compound & symmetry & case & method & result \\
\hline
Ta7Ir6B8 & P6/m & - & DFT (r2SCAN) & G 145 GPa; Young's modulus 379 GPa; Poisson's ratio ν 0.30; density 16.7 g/cm3; bulk modulus 321 GPa; A^U 1.5 \\
Nb$_{3}$Ru$_{4}$Zn & P4/mmm & - & DFT (r2SCAN) & nearest-neighbour bond length d(Nb–Ru) 2.69 Å; nearest-neighbour bond length d(Ru–Zn) 2.69 Å \\
Ag$_{2}$ZnSnCl$_{6}$ & R3 & - & DFT (r2SCAN) & mean atomic volume 24.2 Å3/atom \\
ScV$_{6}$Sn$_{6}$ & P6/mmm & - & DFT (r2SCAN) & total magnetic moment per atom 0.00 μB/atom \\
Pb$_{2}$In$_{3}$PaTe$_{6}$ & C2/m & - & r²SCAN+rVV10 & ΔE$_{hull}$ 33 meV per atom; cohesive energy 3.54 eV/atom; density 7.08 g/cm3; spin-orbit-corrected formation energy per atom -0.513 eV/atom \\
NiIr$_{3}$ & R$\bar{3}$m & - & DFT (r2SCAN) & plasma energy ħω_p 7.85 eV; rms Fermi velocity ⟨v_F²⟩^(1/2) 5.76 ×10⁵ m/s; ρ$_{0λ}$ product 5.07 ×10⁻¹⁶ Ω m²; minimum unscreened plasma frequency 7.08 eV; Drude plasma energy (maximum over directions) 8.21 eV; resistivity–mean free path product along the best axis 4.70 ×10⁻¹⁶ Ω m² \\
PuPdPH & P$\bar{6}$m2 & - & DFT (r2SCAN) & plasma energy ħω_p 1.89 eV; rms Fermi velocity ⟨v_F²⟩^(1/2) 1.79 ×10⁵ m/s; ρ$_{0λ}$ product 31.4 ×10⁻¹⁶ Ω m²; minimum unscreened plasma frequency 1.13 eV; Drude plasma energy (maximum over directions) 2.86 eV; resistivity–mean free path product along the best axis 15.3 ×10⁻¹⁶ Ω m² \\
LiY$_{4}$Se$_{5}$ & I4/m & - & DFT (r2SCAN) & ρλ along the worst axis 27.3 ×10⁻¹⁶ Ω m² \\
Na2ZnRhF7 & Imma & - & DFT (r2SCAN) & mean Bader atomic volume of sodium 8.9 Å3; mean Bader atomic volume of zinc 8.3 Å3; mean Bader atomic volume of rhodium 12.4 Å3; mean Bader atomic volume of fluorine 14.5 Å3 \\
Sc$_{8}$Co$_{2}$Ru & C2/m & - & DFT (r2SCAN) & nearest-neighbour bond length d(Sc–Ru) 2.50 Å; nearest-neighbour bond length d(Sc–Co) 2.55 Å \\
Rb$_{2}$PuZrTe$_{4}$ & P2/m & - & r²SCAN+rVV10 & average partial charge on rubidium by Bader partitioning 0.77 e; average partial charge on plutonium by Bader partitioning 1.51 e; average partial charge on zirconium by Bader partitioning 1.73 e; average partial charge on tellurium by Bader partitioning -1.19 e \\
InGaSeS & P3m1 & - & r²SCAN+rVV10 shifted to the HSE06 gap & refractive index for 589 nm light polarised normal to the c axis 2.83; n (E ∥ c, λ = 589 nm) 2.96 \\
La$_{10}$MgGa$_{9}$O$_{30}$ & P$\bar{1}$ & - & DFT (r2SCAN) & formation energy -2.96 eV/atom \\
leningradite PbCu$_{3}$V$_{2}$O$_{8}$Cl$_{2}$ & - & - & hybrid DFT (HSE06) & calculated E$_{g}$^dir 2.79 eV; calculated electronic band gap E$_{g}$ with SOC included 2.75 eV \\
lead pyroarsenate (Pb$_{2}$As$_{2}$O$_{7}$) & C2/m & - & hybrid DFT (HSE06) & calculated VBM–CBM gap 3.58 eV \\
Ag$_{3}$Sc$_{3}$ZrSe$_{8}$ & R$\bar{3}$m & - & DFT (r2SCAN) & mean atomic volume 23.3 Å3/atom \\
YMgAlGe$_{2}$ & P3m1 & - & DFT (r2SCAN) & zz component of the Y electric-field-gradient tensor in its principal axis system -0.04 ×10²¹ V/m²; zz component of the Mg electric-field-gradient tensor in its principal axis system 0.32 ×10²¹ V/m²; η$_{Q}$(Mg) 0.00; size of the Mg NMR quadrupolar coupling C$_{Q}$ 1.54 MHz; Mg NQR frequency ν$_{NQR}$ (highest line) 0.462 MHz; zz component of the Al electric-field-gradient tensor in its principal axis system -0.53 ×10²¹ V/m² \\
Ni$_{3}$GeSe$_{2}$S$_{2}$ & C2 & - & DFT (r2SCAN) & formation energy -0.33 eV/atom \\
Ba$_{2}$MgSnS$_{5}$ & Cmc2$_{1}$ & - & r²SCAN+rVV10 & electron effective mass m* 0.30 m_e \\
CrIrGa$_{2}$ & Fm$\bar{3}$m & 193Ir Mössbauer parameters & DFT (r2SCAN) & Ir Mössbauer isomer shift with respect to iridium metal -0.52 mm/s; Ir Mössbauer ΔE$_{Q}$ 0.00 mm/s \\
FrReBr6 & C2/c & - & r²SCAN+rVV10 & local magnetic moment on Re 1.42 μB \\
SrMgZn2Ga2 & P-3m1 & - & DFT (r2SCAN) & zz component of the Sr electric-field-gradient tensor in its principal axis system -0.70 ×10²¹ V/m²; η$_{Q}$(Sr) 0.00; size of the Sr NMR quadrupolar coupling C$_{Q}$ 5.17 MHz; Sr NQR frequency ν$_{NQR}$ (highest line) 0.862 MHz; zz component of the Mg electric-field-gradient tensor in its principal axis system 0.10 ×10²¹ V/m²; η$_{Q}$(Mg) 0.00 \\
Ba$_{2}$PdH$_{4}$ & Pnma & - & r²SCAN shifted to the HSE06 gap & calculated energy difference ΔE (absorption onset minus band gap) 0.12 eV; direct optical absorption onset E$_{onset}$ at 10 μm⁻¹ 2.57 eV; coefficient of direct absorption for 589 nm light 0.00 per μm; ideal solar cell efficiency for a 0.5 μm thick absorber with direct absorption only 12.4 % \\
Ca$_{3}$MgSc$_{3}$Se$_{8}$ & R$\bar{3}$m & - & DFT (r2SCAN) & η$_{Q}$(Sc) 0.01; size of the Sc NMR quadrupolar coupling C$_{Q}$ 6.11 MHz; Sc NQR frequency ν$_{NQR}$ (highest line) 1.31 MHz \\
Zr$_{6}$MnS$_{2}$ & P$\bar{6}$2m & - & DFT (r2SCAN) & Zr 4d partial density of states at the Fermi level per eV per Zr atom 0.78; Mn 3d partial density of states at the Fermi level per eV per Mn atom 0.88; S 3p partial density of states at the Fermi level per eV per S atom 0.065 \\
Zr$_{2}$TiIn & C2/m & - & DFT (r2SCAN) & mean atomic volume 21.4 Å3/atom \\
Cs3AcBi2O6 & P-3m1 & - & r²SCAN+rVV10 & ΔE(VB1–VB2) 0.16 eV \\
C$_{28}$H$_{40}$O$_{2}$ & P$\bar{1}$ & - & r²SCAN+rVV10 shifted to the HSE06 gap & n (λ = 589 nm, E at 43° to a) 1.58; RI at 589 nm (24° from the c axis) 1.71; refractive index at 589 nm for light polarized at 34° to b 6.81 \\
Pb$_{3}$Yb$_{4}$O$_{12}$ & P$\bar{1}$ & - & DFT (r2SCAN) & nearest-neighbour bond length d(Pb–O) 2.12 Å; nearest-neighbour bond length d(Yb–O) 2.19 Å \\
Zr$_{5}$TaGe$_{4}$ & P4/m & - & DFT (r2SCAN) & nearest-neighbour spacing d(Ge–Ge) 2.59 Å; nearest-neighbour bond length d(Zr–Ge) 2.74 Å; nearest-neighbour bond length d(Ta–Ge) 2.77 Å \\
tin(IV) sulfite (Sn(SO$_{3}$)$_{2}$) & P2$_{1}$/c & - & DFT (r2SCAN) & ΔE(VB1–VB2) 0.20 eV \\
BaNi$_{6}$B$_{4}$ & P$\bar{3}$m1 & - & DFT (r2SCAN) & average partial charge on barium by Bader partitioning 1.28 e; average partial charge on nickel by Bader partitioning 0.01 e; average partial charge on boron by Bader partitioning -0.33 e \\